{"compound": "TaNb₂C₃", "space_group": "Immm", "method": "GGA-PBEsol", "electronic DOS in a window of about ±0.2 eV centered on the Fermi energy [states/eV per atom]": 0.329}